First-principles data

Ti2AlN (P63/mmc), Mg migration by the vacancy mechanism, on Al's site, paired with a vacancy of Al by RPBE on r2SCAN geometries (remark: the same calculation in r2SCAN missed its lab check; diffusion in real samples may be far faster) => Q with thermal equilibrium vacancies (relative to bulk Al) 3.71 eV
Ti5Si3 (P63/mcm), Ge migration by the vacancy mechanism, starting from Ge on Ti's site and a vacancy of Ti, whose lowest pair has Ge moved to Si's site, rich limits set by the pure elements or spontaneous vacancies, ignoring other compounds by PBEsol on r2SCAN geometries (remark: the same calculation in r2SCAN missed its lab check; an upper bound; diffusion in real samples may be far faster) => activation energy for diffusion including vacancy formation in the titanium-rich limit 5.12 eV, activation energy for diffusion including vacancy formation in the silicon-rich limit 3.78 eV
cubic AuAl$_{2}$ (gold dialuminide) (Fm$\bar{3}$m, #225), vacancy-mediated migration of Hf, Al sublattice, paired with V_Al, rich limits at the elemental references or the onset of spontaneous vacancy formation, other compounds not considered by PBEsol on r2SCAN geometries (remark: the same calculation in r2SCAN missed its lab check; diffusion in real samples may be far faster) => activation energy for diffusion including vacancy formation in the gold-rich limit 2.06 eV, activation energy for diffusion including vacancy formation in the aluminum-rich limit 2.74 eV
IrSi (Pnma), Hf migration by the vacancy mechanism, on Ir's site, paired with a vacancy of Ir, axes b < a < c, rich limits set by the pure elements or spontaneous vacancies, ignoring other compounds by RPBE on r2SCAN geometries (remark: the same calculation in r2SCAN missed its lab check; diffusion in real samples may be far faster) => activation energy for diffusion including vacancy formation in the iridium-rich limit 3.86 eV, activation energy for diffusion including vacancy formation in the silicon-rich limit 2.53 eV
Pd2Si (P-62m), Mg migration by the vacancy mechanism, on Pd's site, paired with a vacancy of Pd, rich limits set by the pure elements or spontaneous vacancies, ignoring other compounds by PBEsol on r2SCAN geometries (remark: the same calculation in r2SCAN missed its lab check; the whole cell distorts, so it may depend on the cell's size; diffusion in real samples may be far faster) => activation energy for diffusion including vacancy formation in the palladium-rich limit 3.17 eV, activation energy for diffusion including vacancy formation in the silicon-rich limit 2.02 eV
cubic PtAl$_{2}$ (platinum dialuminide) (Fm$\bar{3}$m, #225), vacancy-mediated migration of Ir, Al sublattice, paired with V_Al, rich limits at the elemental references or the onset of spontaneous vacancy formation, other compounds not considered by PBEsol on r2SCAN geometries (remark: the same calculation in r2SCAN missed its lab check; diffusion in real samples may be far faster) => activation energy for diffusion including vacancy formation in the platinum-rich limit 2.39 eV, activation energy for diffusion including vacancy formation in the aluminum-rich limit 3.69 eV
hexagonal Hf (hafnium metal) (P6$_{3}$/mmc, #194), vacancy-mediated migration of Bi, substituting for Hf, as a complex with a vacant Hf site by PBEsol on r2SCAN geometries (remark: the same calculation in r2SCAN missed its lab check on differences between solutes) => activation energy for diffusion including vacancy formation, thermal equilibrium vacancies 2.90 eV, diffusion activation energy at constant vacancy concentration 0.54 eV
orthorhombic NiSi (nickel monosilicide) (Pnma, #62), vacancy-mediated migration of Cd, Si sublattice, paired with V_Si, lattice parameters b < a < c, rich limits at the elemental references or the onset of spontaneous vacancy formation, other compounds not considered by PBEsol on r2SCAN geometries (remark: the same calculation in r2SCAN missed its lab check; an upper bound; diffusion in real samples may be far faster) => activation energy for diffusion including vacancy formation in the nickel-rich limit 2.43 eV, activation energy for diffusion including vacancy formation in the silicon-rich limit 3.61 eV
hexagonal TaN (tantalum(III) nitride) (P$\bar{6}$m2, #187), vacancy-mediated migration of Pd, N sublattice, paired with V_N, rich limits at the elemental references or the onset of spontaneous vacancy formation, other compounds not considered by RPBE on r2SCAN geometries (remark: the same calculation in r2SCAN missed its lab check; diffusion in real samples may be far faster) => activation energy for diffusion including vacancy formation in the tantalum-rich limit 4.96 eV, activation energy for diffusion including vacancy formation in the nitrogen-rich limit 6.85 eV
tetragonal Ru$_{2}$Al$_{3}$ (I4/mmm, #139), vacancy-mediated migration of Ir, Al sublattice, paired with V_Al, rich limits at the elemental references or the onset of spontaneous vacancy formation, other compounds not considered by r²SCAN (remark: this method missed its lab check; an upper bound; diffusion in real samples may be far faster) => activation energy for diffusion including vacancy formation in the ruthenium-rich limit 2.66 eV, activation energy for diffusion including vacancy formation in the aluminum-rich limit 3.93 eV
WSi2 (I4/mmm), Pd migration by the vacancy mechanism, on Si's site, paired with a vacancy of Si, rich limits set by the pure elements or spontaneous vacancies, ignoring other compounds by optB86b-vdW on r2SCAN geometries (remark: the same calculation in r2SCAN missed its lab check; may not be converged with the cell's size; diffusion in real samples may be far faster) => activation energy for diffusion including vacancy formation in the tungsten-rich limit 2.21 eV, activation energy for diffusion including vacancy formation in the silicon-rich limit 2.67 eV
cubic TiN (titanium(III) nitride) (Fm$\bar{3}$m, #225), vacancy-mediated migration of Hf, Ti sublattice, paired with V_Ti, rich limits at the elemental references or the onset of spontaneous vacancy formation, other compounds not considered by optB86b-vdW on r2SCAN geometries (remark: the same calculation in r2SCAN missed its lab check; diffusion in real samples may be far faster) => activation energy for diffusion including vacancy formation in the titanium-rich limit 7.02 eV, activation energy for diffusion including vacancy formation in the nitrogen-rich limit 4.50 eV